{"compound": "tetragonal InRh2Ti", "space_group": "P4/mmm", "method": "r2SCAN meta-GGA", "heat of formation [eV per atom]": -0.7}
{"compound": "rhombohedral LuOH", "space_group": "R-3m", "method": "HSE06 hybrid DFT", "heat of formation [eV per atom]": -2.3}
{"compound": "Cd3N2", "space_group": "C2/m", "method": "r2SCAN meta-GGA", "heat of formation [eV per atom]": 0.5, "lab value": "Cd3N2 (Sc2O3 type, Ia-3): formation enthalpy = 38.6 kcal/mol (298 K)"}
{"compound": "Ga7NAs6", "space_group": "R3", "method": "DFT (PBEsol)", "heat of formation [eV per atom]": -0.3}
{"compound": "monoclinic Ag3ScY2O6", "space_group": "C2/m", "method": "WC", "remark": "doubtful: it includes the strain energy of another functional's geometry", "heat of formation [eV per atom]": -2.3}
{"compound": "double perovskite TaScBa2O6", "method": "r2SCAN meta-GGA", "heat of formation [eV per atom]": -3.5}
{"compound": "orthorhombic Cu5Ti", "space_group": "Cmmm", "method": "r2SCAN+rVV10", "heat of formation [eV per atom]": 0.0}
{"compound": "cubic Zn2AgSc", "space_group": "Fm-3m", "method": "HSE06 hybrid DFT", "heat of formation [eV per atom]": -0.3}
{"compound": "monoclinic AlLuBr4Cl2", "space_group": "C2", "method": "GAM", "remark": "doubtful: it includes the strain energy of another functional's geometry", "heat of formation [eV per atom]": -1.4}
{"compound": "rhombohedral zinc cyanamide (ZnCN2)", "space_group": "R-3m", "method": "DFT-LDA", "remark": "doubtful: it includes the strain energy of another functional's geometry", "heat of formation [eV per atom]": -0.1}
{"compound": "V6PtIn", "space_group": "Pm-3", "method": "MACE-MPA-0 (machine-learned potential)", "heat of formation [eV per atom]": -0.1}
{"compound": "cubic NbAlCa2O6", "space_group": "Fm-3m", "method": "vdW-DF-cx", "heat of formation [eV per atom]": -3.2}
{"compound": "orthorhombic GaAl3PSb3", "space_group": "Amm2", "method": "DFT (PBEsol)", "heat of formation [eV per atom]": -0.2}
{"compound": "tetragonal Al3Co2Cu", "space_group": "P4/mmm", "method": "DFT-LDA", "remark": "doubtful: it includes the strain energy of another functional's geometry", "heat of formation [eV per atom]": -0.5}
{"compound": "Sc7AlN8", "space_group": "Cmmm", "method": "r2SCAN meta-GGA", "heat of formation [eV per atom]": -2.0}
{"compound": "Ru2AgGa4", "space_group": "I4/mmm", "method": "AM05", "heat of formation [eV per atom]": -0.1}
{"compound": "tetragonal GaAgPd2", "space_group": "I4/mmm", "method": "r2SCAN meta-GGA", "heat of formation [eV per atom]": -0.4}
{"compound": "orthorhombic NiMgO2", "space_group": "Pmmm", "method": "r2SCAN meta-GGA", "heat of formation [eV per atom]": -2.1}
{"compound": "GaSe", "space_group": "P63/mmc", "system": "started as NiAs type", "method": "PBEsol+D3(BJ)", "remark": "doubtful: it includes the strain energy of another functional's geometry", "heat of formation [eV per atom]": -0.4, "lab value": "GaSe (phase not stated): formation enthalpy = -161.2 kJ/mol"}
{"compound": "rhombohedral AuAgLaMg", "space_group": "R3m", "method": "N12", "heat of formation [eV per atom]": -0.4}
{"compound": "Co2NiMgN", "space_group": "P4/mmm", "method": "PET-OMat-S (machine-learned potential)", "heat of formation [eV per atom]": -0.2}
{"compound": "rhombohedral Al4PdSi", "space_group": "R-3m", "method": "PET-OMat-S (machine-learned potential)", "heat of formation [eV per atom]": -0.3}
{"compound": "monoclinic ordered Sb2Se0.5Te2.5", "space_group": "C2/m", "method": "r2SCAN+SOC", "remark": "doubtful: it includes the strain energy of another functional's geometry", "heat of formation [eV per atom]": -0.1}
{"compound": "Rb2MnI5Br", "space_group": "I4mm", "method": "HSE06 hybrid DFT", "heat of formation [eV per atom]": -1.1}
{"compound": "Cs2Pb2I2Cl3Br", "space_group": "Amm2", "method": "r2SCAN meta-GGA", "heat of formation [eV per atom]": -1.6}
{"compound": "rhombohedral InAl7As5Bi3", "space_group": "R3m", "method": "DFT (PBEsol)", "heat of formation [eV per atom]": -0.2}
{"compound": "tetragonal Rh3NbTi2", "space_group": "P4/mmm", "method": "DFT-LDA", "remark": "doubtful: it includes the strain energy of another functional's geometry", "heat of formation [eV per atom]": -0.6}
{"compound": "orthorhombic Zn2ZrY", "space_group": "Amm2", "method": "r2SCAN meta-GGA", "heat of formation [eV per atom]": -0.3}
{"compound": "Nb2Al3", "space_group": "Fdd2", "method": "PET-OMAD-S (machine-learned potential)", "heat of formation [eV per atom]": -0.3}
{"compound": "tetragonal AgCu", "space_group": "I4_1/amd", "method": "PBEsol+D3(BJ)", "heat of formation [eV per atom]": 0.1}
{"compound": "rhombohedral Al5N2AsSb2", "space_group": "R3m", "method": "r2SCAN meta-GGA", "remark": "doubtful: it relaxed to a cell whose proportions differ from the given one's by over 8%", "heat of formation [eV per atom]": -0.3}
{"compound": "rhombohedral SnMgPb2Te4", "space_group": "R3m", "method": "vdW-DF-C09", "remark": "doubtful: it includes the strain energy of another functional's geometry", "heat of formation [eV per atom]": -0.5}